Calculated properties

* PtPdNi2Si4 in #6: DFT (PBE) density of states within about 0.4 eV of the Fermi level 0.299 states/eV per atom
* TiNbCuAl5 in #123, neutral Al-on-Ti antisite defect, cell size N_atoms = 32: DFT (PBEsol) density of states within about 0.4 eV of the Fermi level 0.533 states/eV per atom
* SnWS2Se2 in #187: DFT-LDA density of states within about 0.4 eV of the Fermi level 0.350 states/eV per atom
* ordered Al0.75In0.25 in #166, at a (111) biaxial strain of -1.5%: DFT (PBE) density of states within about 0.4 eV of the Fermi level 0.438 states/eV per atom
* Cu in Fm-3m, neutral Cu vacancy, 27-atom cell: PBE+D3(BJ) density of states within about 0.4 eV of the Fermi level 0.267 states/eV per atom
* TaSi3C4 in #8, neutral Si-site vacancy (site 1 of 3), cell size N_atoms = 24: r2SCAN meta-GGA density of states within about 0.4 eV of the Fermi level 0.265 states/eV per atom
* ordered Ba0.5Sr0.5NbO3 in #225: DFT (PBE) density of states within about 0.4 eV of the Fermi level 0.237 states/eV per atom
* rhenium trioxide in #182, Nb substitutional on Re, 25% Nb-doped, under +1.5% (0001) epitaxial strain: r2SCAN meta-GGA density of states within about 0.4 eV of the Fermi level 0.245 states/eV per atom
* C15 LaIr2, Cu substitutional on Ir, doped with 6.25% copper: DFT (PBE) (remark: doubtful: the average over energy may be far from the value at the Fermi level itself, and can even change the other way) density of states within about 0.4 eV of the Fermi level 0.689 states/eV per atom
* α-tungsten disilicide, neutral H interstitial defect, biaxial ε∥ = +1% on (001), 27 atoms/cell: r2SCAN meta-GGA density of states within about 0.4 eV of the Fermi level 0.121 states/eV per atom
* ordered Hf0.5Zr0.5N in #187, C substitutional on N (next to 6 Hf), doped with 5.56% carbon: DFT-LDA density of states within about 0.4 eV of the Fermi level 0.265 states/eV per atom
* CaAlAs in P3m1, neutral Al vacancy, 27-atom cell: LAK density of states within about 0.4 eV of the Fermi level 0.154 states/eV per atom
* iron sesquisulfide in #167, (0001) facet, d_slab = 11.7 Å: r2SCAN meta-GGA (remark: doubtful) density of states within about 0.4 eV of the Fermi level 0.778 states/eV per atom
* MoTaSe2S2 in P-6m2, Sb substituting for Ta, 25% Sb: DFT-LDA (remark: doubtful: the average over energy may be far from the value at the Fermi level itself, and can even change the other way) density of states within about 0.4 eV of the Fermi level 0.297 states/eV per atom
* ordered PtGe0.25Si0.75 in #6: DFT (PBE) density of states within about 0.4 eV of the Fermi level 0.256 states/eV per atom
* NaAlGe in #129, neutral Na-site vacancy, cell size N_atoms = 24: DFT (PBEsol) density of states within about 0.4 eV of the Fermi level 0.188 states/eV per atom